First-principles data

| crystal | space group | functional | result |
|---|---|---|---|
| NH4AuWSe4 | I-4 | r²SCAN+rVV10 | computed smallest direct gap 1.56 eV; computed band gap in the presence of spin-orbit coupling 1.16 eV |
| CoPd3Ge4 | Pm | r2SCAN | plasma frequency 3.30 eV; RMS Fermi velocity 4.88 ×10⁵ m/s; electrical resistivity times electron MFP 23.8 ×10⁻¹⁶ Ω m²; ωp,min 2.53 eV; largest principal value of ωp 3.72 eV; resistivity–mean free path product along the best axis 18.1 ×10⁻¹⁶ Ω m² |
| Pu5Si3 | I4/mcm | r2SCAN | smallest plutonium–plutonium separation d_min 2.78 angstrom; smallest silicon–silicon separation d_min 2.78 angstrom; dNN(Pu–Si) 2.95 angstrom |
| CoIr5 | Amm2 | r2SCAN | abs(m_spin) on Co (SOC) 2.10 Bohr magnetons |
| zinc sulphide | P3m1 | r²SCAN shifted to the HSE06 gap | lowest photon energy with direct absorption coefficient α_dir ≥ 1 μm⁻¹ 3.43 eV; computed absorption threshold measured from the band-gap energy 0.03 eV; lowest photon energy with direct absorption coefficient α_dir ≥ 10 μm⁻¹ 4.66 eV; absorption coefficient at 589 nm from direct transitions 0.00 per μm; maximum theoretical PV efficiency for a 0.5-micrometer-thick absorber (direct absorption only) 1.5 % |
| Sc3Cu6Ga5 | Immm | r2SCAN | Im ε_inter at ħω = 0.5 eV 87; Im ε_inter at ħω = 0.75 eV 51; Im ε_inter at ħω = 1 eV 40; Im ε_inter at ħω = 1.25 eV 29; Im ε_inter at ħω = 1.5 eV 23; Im ε_inter at ħω = 2 eV 14 |
| Co3GaN | Pm-3m | r2SCAN | optical reflectivity R at 450 nm 40 %; optical reflectivity R at 550 nm 45 %; optical reflectivity R at 633 nm 51 %; optical reflectivity R at 650 nm 51 % |
| C28H24N6 | P-1 | r²SCAN+rVV10 | average electron effective mass 3.70 mₑ |
| ZrPd2Au6 | C2/m | r2SCAN | lightness in the CIE L*a*b* color space 79; CIELAB red-green coordinate a* 0.00; b* coordinate in CIELAB colour space -4; C* 4 |
| Na-ordered P2-NaCo2O4 | Pmmn | HSE06 | computed E_gap 2.3 eV |
| Sr2ScAlTe5 | Cmc21 | r²SCAN with spin–orbit coupling | spin-orbit-induced spin splitting in the valence band 0.00 meV; VB spin-splitting coefficient α 0.05 eV Å; energy separation of the spin-split conduction bands 0.00 meV; spin-splitting parameter α of the conduction band 0.06 eV Å |
| CuScCl4 | C2/c | r²SCAN+rVV10 | effective mass of holes at 11° to the a-axis 2.8 mₑ; effective hole mass along a direction tilted 11° from the normal to the a–b plane 4.3 mₑ; hole mass along the b-axis 16 mₑ |
| CuSc2Se4 | Fd-3m | r2SCAN | dNN(Cu–Se) 2.41 angstrom; dNN(Sc–Se) 2.69 angstrom |
| CsRbSiS3 | C2/m | r²SCAN+rVV10 | computed E_gap 3.3 eV |
| CuFeRhO4 | C2221 | r²SCAN+U shifted to the HSE06 gap | a-axis refractive index at 589 nm 3.82; refractive index nb at 589 nm 3.83; index of refraction along c at a wavelength of 589 nm 4.46 |
| Rh2Pt3Sn | Fddd | r2SCAN | Fermi-level density of states g(EF) in the presence of SOC 1.02 per eV per atom |